PBEsol+DMFT gives Sc2Ni12P7 (P-6) a largest lasting moment of a d shell in the paramagnet of 0.064 μB and a largest instantaneous moment of a d shell of 1.005 μB.
PBEsol+DMFT gives Mn substituting for Ir in Fe7Ir (P4/mmm) (1 in 4) a largest lasting moment of a d shell in the paramagnet of 3.015 μB and a largest instantaneous moment of a d shell of 3.345 μB.
PBEsol+DMFT gives MnRbP (P4/nmm, #129) a largest lasting moment of a d shell in the paramagnet of 2.246 μB and a largest instantaneous moment of a d shell of 2.813 μB.
PBEsol+DMFT predicts that the (10-10) surface of GaNiTa (P-62m, #189) (5.4 Å thin film) has a largest lasting moment of a d shell in the paramagnet of 0.110 μB, a largest instantaneous moment of a d shell of 1.050 μB and a mass enhancement of the quasiparticles of 1.103.
PBEsol+DMFT predicts that the Cu_{Co} defect (next to 4 Al and 4 Co) in AlCo3 (Fm-3m, #225) (site fraction 1/24) has a largest lasting moment of a d shell in the paramagnet of 1.580 μB and a largest instantaneous moment of a d shell of 1.862 μB.
PBEsol+DMFT predicts that MnTa3 (Pm-3n, #223) has a largest lasting moment of a d shell in the paramagnet of 0.834 μB and a largest instantaneous moment of a d shell of 2.255 μB.
PBEsol+DMFT gives Al substituting for Ga (4-fold site) in SrFeGa4 (Pmma) (1 in 16) a largest lasting moment of a d shell in the paramagnet of 0.807 μB and a largest instantaneous moment of a d shell of 1.860 μB.
PBEsol+DMFT gives Ba2MgRuO6 (Fm-3m) (remark: not the ground state) a largest lasting moment of a d shell in the paramagnet of 1.335 μB and a largest instantaneous moment of a d shell of 2.055 μB.
PBEsol+DMFT predicts that the V_{La}⁰ defect in CoLaSb2 (P4/nmm, #129) (32 atoms per supercell) has a largest lasting moment of a d shell in the paramagnet of 0.659 μB and a largest instantaneous moment of a d shell of 1.513 μB.
PBEsol+DMFT gives Ti substituting for Ge in GeAs2Te4 (R-3m) (1 in 4) a largest lasting moment of a d shell in the paramagnet of 2.041 μB and a largest instantaneous moment of a d shell of 2.394 μB.
PBEsol+DMFT predicts that ordered MgHf0.5Ti1.5O5 (Cm, #8) has a largest lasting moment of a d shell in the paramagnet of 0.000 μB and a largest instantaneous moment of a d shell of 1.167 μB.
PBEsol+DMFT predicts that IrFe3 (Pmmn, #59) has a largest lasting moment of a d shell in the paramagnet of 0.529 μB, a largest instantaneous moment of a d shell of 1.927 μB and a mass enhancement of the quasiparticles of 1.602.
PBEsol+DMFT predicts that the Zn_{Mn} defect (site 3 of 3) in Fe9Mn7 (Pm-3m, #221) (site fraction 1/14) has a largest lasting moment of a d shell in the paramagnet of 2.109 μB and a largest instantaneous moment of a d shell of 2.756 μB.
PBEsol+DMFT gives the Ag_{i}⁰ defect in VAg3Se4 (P-43m, #215) (32 atoms per supercell) a largest lasting moment of a d shell in the paramagnet of 0.648 μB and a largest instantaneous moment of a d shell of 1.836 μB.
PBEsol+DMFT gives the Si_{Fe} defect in bcc Fe (site fraction 1/32) a largest lasting moment of a d shell in the paramagnet of 2.022 μB and a largest instantaneous moment of a d shell of 2.473 μB.
PBEsol+DMFT gives Ba2SrMnO6 (Fm-3m) a largest lasting moment of a d shell in the paramagnet of 1.111 μB, a largest instantaneous moment of a d shell of 2.069 μB and a mass enhancement of the quasiparticles of 1.781.
PBEsol+DMFT predicts that the (001) surface of HT-PtTiGe (Pnma, #62) (3.7 Å thin film) has a largest lasting moment of a d shell in the paramagnet of 0.524 μB, a largest instantaneous moment of a d shell of 1.693 μB and a mass enhancement of the quasiparticles of 1.439.
PBEsol+DMFT predicts that V4Ru8GaSi3 (Pmmm) has a largest lasting moment of a d shell in the paramagnet of 0.471 μB, a largest instantaneous moment of a d shell of 1.866 μB and a mass enhancement of the quasiparticles of 1.373.
PBEsol+DMFT gives AuNiBa2As2 (P-6m2, #187) a largest lasting moment of a d shell in the paramagnet of 0.468 μB and a largest instantaneous moment of a d shell of 1.004 μB.
PBEsol+DMFT gives the Fe_{Ge}⁰ defect in CoFe6Ge (P4/mmm, #123) (32 atoms per supercell) a largest lasting moment of a d shell in the paramagnet of 2.120 μB and a largest instantaneous moment of a d shell of 2.481 μB.
PBEsol+DMFT predicts that the (111) surface of Rh6Fe2B (Fm-3m, #225) (13.4 Å thin film) has a largest lasting moment of a d shell in the paramagnet of 2.973 μB and a largest instantaneous moment of a d shell of 3.101 μB.
PBEsol+DMFT predicts that Pd2CoFeAs2 (P-4m2, #115) has a largest lasting moment of a d shell in the paramagnet of 0.862 μB, a largest instantaneous moment of a d shell of 1.902 μB and a mass enhancement of the quasiparticles of 1.743.
PBEsol+DMFT predicts that Co2BaP4 (I4/mmm, #139) has a largest lasting moment of a d shell in the paramagnet of 0.205 μB and a largest instantaneous moment of a d shell of 1.364 μB.
PBEsol+DMFT gives Ru2AlSi (P4/mmm) a largest lasting moment of a d shell in the paramagnet of 0.061 μB and a largest instantaneous moment of a d shell of 1.379 μB.
PBEsol+DMFT gives Pd substituting for Cu in stannite Cu2CdSnS4 (I-42m) (1 in 8) a largest lasting moment of a d shell in the paramagnet of 0.017 μB and a largest instantaneous moment of a d shell of 0.446 μB.
PBEsol+DMFT predicts that the (111) surface of Rh3Cr (Pm-3m, #221) (8.6 Å thin film) has a largest lasting moment of a d shell in the paramagnet of 3.827 μB and a largest instantaneous moment of a d shell of 4.014 μB.
PBEsol+DMFT predicts that a (010) film of IrNiO4 (about 12 Å thick ({110} on the underlying tetragonal axes), with S for the outermost O) has a largest lasting moment of a d shell in the paramagnet of 1.304 μB and a largest instantaneous moment of a d shell of 1.618 μB.
PBEsol+DMFT gives the Ni_{Zn} defect (site 1 of 2) in Zn2Cd3MgO6 (Cm, #8) (site fraction 1/4) a largest lasting moment of a d shell in the paramagnet of 1.894 μB and a largest instantaneous moment of a d shell of 1.923 μB.
PBEsol+DMFT predicts that Rh3Mn2Ge (Cmmm, #65) has a largest lasting moment of a d shell in the paramagnet of 3.962 μB and a largest instantaneous moment of a d shell of 4.063 μB.
PBEsol+DMFT gives the Cr_{Si} defect in Heusler Fe2MnSi (site fraction 1/8) a largest lasting moment of a d shell in the paramagnet of 2.962 μB and a largest instantaneous moment of a d shell of 3.240 μB.
PBEsol+DMFT gives Cr5KSe8 (C2/m, #12) a largest lasting moment of a d shell in the paramagnet of 3.205 μB and a largest instantaneous moment of a d shell of 3.414 μB.
PBEsol+DMFT predicts that the As_{V} defect in L12 Pt3V (25% As-doped) has a largest lasting moment of a d shell in the paramagnet of 1.187 μB and a largest instantaneous moment of a d shell of 2.151 μB.